Simulation summary

DFT (r2SCAN) predicts that a freestanding NW (wire axis ∥ [100], D = 0.75 nm) of TiSi2 (titanium disilicide) in Fddd (bulk lattice parameters ordered a < b < c, periodic unit Ti5Si10 with 15 atoms) (remark: partly reconstructed from the ideal cut) has a density of states at the Fermi level of 0.329 states/(eV atom).

DFT (PBEsol) gives randomly distributed Ni vacancies in Ni2Si (dinickel silicide) in Pnma (9% of Ni sites, equivalent to 6.2 per 100 total lattice sites) a density of states at the Fermi level of 0.44 states/(eV atom).

DFT (r2SCAN) gives a freestanding 0.54-nm-thick (100)-oriented thin film of Cu (copper) in Fm-3m (3-atomic-layer-thick film) a density of states at the Fermi level of 0.322 states/(eV atom).

RPBE on rescaled r2SCAN geometries predicts that a freestanding NW (wire axis ∥ [010], D = 0.47 nm) of IrSi (iridium monosilicide) in Pnma (4 atoms per unit cell, composition Ir2Si2) has a density of states at the Fermi level of 0.479 states/(eV atom).

PBEsol on rescaled r2SCAN geometries gives a freestanding 1.17-nm-thick (001)-oriented thin film of TaAs (tantalum monoarsenide) in I41md (asymmetric slab of 8 atomic layers, Ta-terminated top surface) (remark: a lower magnetic state may have been missed) a density of states at the Fermi level of 0.561 states/(eV atom).

DFT (r2SCAN) gives a freestanding 1.81-nm-thick (110)-oriented thin film of MoSi2 (moly disilicide) in I4/mmm (slab of 8 atomic layers, ordered H adlayer (5.6 atoms/nm²) on the top surface) a density of states at the Fermi level (per atom of the conductor) of 0.179 states/(eV atom).

RPBE on rescaled r2SCAN geometries predicts that a free-standing 1.12 nm thick (111) film of RhAl in Pm-3m (13 atomic layers, both faces Al-terminated) has a density of states at the Fermi level of 0.500 states/(eV atom).

DFT (PBEsol) gives randomly distributed O interstitials in ZrSi2 (zirconium disilicide) in Cmcm (concentration of 2.9 per 100 host sites) a density of states at the Fermi level of 0.25 states/(eV atom).

PBEsol + non-self-consistent spin-orbit coupling on rescaled r2SCAN geometries gives a freestanding NW (wire axis ∥ [110], D = 1.03 nm) of Ag (elemental silver) in Fm-3m (14 atoms per unit cell) a density of states at the Fermi level of 0.258 states/(eV atom).

PBEsol on rescaled r2SCAN geometries predicts that a freestanding 0.73-nm-thick (111)-oriented thin film of Mo (molybdenum) in Im-3m (slab of 8 atomic layers, ordered F adlayer (5.8 atoms/nm²) on the top surface) has a density of states at the Fermi level (per atom of the conductor) of 0.867 states/(eV atom).

LDA on PBEsol geometries gives site-exchange disorder in Mo3Si (trimolybdenum silicide) in Pm-3n (LRO parameter 0.75, ordered = 1, random = 0) a density of states at the Fermi level of 0.59 states/(eV atom) and an energy above the perfect crystal of 0.151 eV/atom.

RPBE on rescaled r2SCAN geometries gives a freestanding 0.61-nm-thick (111)-oriented thin film of CoSi2 (cobalt disilicide) in Fm-3m (6 atomic planes, both surfaces ending in Si 0.77 Å above the adjacent Co plane as cut) a density of states at the Fermi level of 0.566 states/(eV atom).

DFT (PBEsol) predicts that randomly distributed substitutional Pt on Ni sites in NiSi (nickel monosilicide) in Pnma (12% of Ni sites, equivalent to 6.2 per 100 total lattice sites) has a density of states at the Fermi level of 0.28 states/(eV atom).

r2SCAN on PBEsol geometries predicts that randomly distributed substitutional O on C sites in TaC (tantalum monocarbide) in Fm-3m (12% of C sites, equivalent to 5.8 per 100 total lattice sites) has a density of states at the Fermi level of 0.31 states/(eV atom).

DFT (r2SCAN) predicts that a free-standing 1.06 nm diameter [100] nanowire of RhSi in P213 (32 atoms per repeat, as Rh16Si16) has a density of states at the Fermi level of 0.284 states/(eV atom).

r2SCAN on PBEsol geometries gives randomly distributed substitutional Sc on Al sites in Al3Sc (scandium trialuminide) in Pm-3m (4% of Al sites, equivalent to 2.9 per 100 total lattice sites) a density of states at the Fermi level of 0.37 states/(eV atom).

LDA on PBEsol geometries gives randomly placed Al vacancies in AuAl2 in Fm-3m (5.8 per 100 lattice sites, or 9% of the Al sites) a density of states at the Fermi level of 0.33 states/(eV atom).

LDA on PBEsol geometries gives randomly distributed H interstitials in Co (cobalt metal) in P63/mmc (6.2 per 100 host sites, ferromagnetic initial configuration) a density of states at the Fermi level of 0.82 states/(eV atom).

DFT (r2SCAN) gives a freestanding 0.69-nm-thick (111)-oriented thin film of Al (aluminium) in Fm-3m (slab of 3 atomic layers, ordered H adlayer (7.3 atoms/nm²) on the top surface) (remark: the adsorbed layer is unstable against desorbing as molecules) a density of states at the Fermi level (per atom of the conductor) of 0.428 states/(eV atom).

DFT (PBEsol) predicts that randomly placed V vacancies in VSi2 in P6222 (3.2 per 100 lattice sites, or 10% of the V sites) has a density of states at the Fermi level of 0.42 states/(eV atom).

RPBE on rescaled r2SCAN geometries gives a free-standing 1.46 nm thick (100) film of PtAl in P213 (12 atomic layers, both faces Al/Pt-terminated and cut 0.92 Å above the next Al/Pt layer) a density of states at the Fermi level of 0.199 states/(eV atom).

DFT (r2SCAN) predicts that a free-standing 1.21 nm diameter [2-1-10] nanowire of Ru in P63/mmc (23 atoms per repeat) (remark: magnetic here, unlike the bulk, perhaps spuriously; functionals differ widely on its moments; its moments gain little, and may vanish with more k-points) has a density of states at the Fermi level of 1.15 states/(eV atom).

DFT (PBEsol) gives randomly distributed O interstitials in NiSi2 (nickel disilicide) in Fm-3m (concentration of 2.9 per 100 host sites) a density of states at the Fermi level of 0.29 states/(eV atom).

PBEsol on rescaled r2SCAN geometries predicts that a free-standing 1.16 nm thick (100) film of Ir in Fm-3m (6 atomic layers, with 6.7 H atoms/nm² adsorbed in an ordered layer on the top face) has a density of states at the Fermi level (per atom of the conductor) of 0.971 states/(eV atom).